DFT results

Q: What does LDA on r2SCAN+rVV10 geometries give for a free-standing (010) film of 6 cation layers cut from antipolar orthorhombic (Pbca) Hf0.5Zr0.5O2 (indexed on a 10.0 × 5.2 × 5.1 Å cell, Hf and Zr in alternate planes, with 2 HF taken up on each face per 51 Å² cell) (remark: not checked against measurements)?
A: The E<sub>surf</sub> (mean of both faces, relative to the crystal and free HF at 0 K) is 0.13 J/m², the formation energy relative to monoclinic P21/c bulk and gas-phase HF at 0 K is 60.4 meV per cation and the bulk energy of the parent phase with respect to monoclinic P21/c bulk is 26.8 meV per cation.

Q: What does one-shot HSE06 on r2SCAN+rVV10 orbitals and geometries give for a substrate-free HfO<sub>2</sub> film 8 cation layers thick, cut parallel to the (-101) plane of the monoclinic P21/c crystal (adsorbate density 3 NH<sub>3</sub>/35 Å² on each face) (remark: not checked against measurements)?
A: The E<sub>surf</sub> (mean of both faces, relative to the crystal and free NH3 at 0 K) is 0.30 J/m² and the formation energy relative to monoclinic P21/c bulk and gas-phase NH<sub>3</sub> at 0 K is 80.0 meV per cation.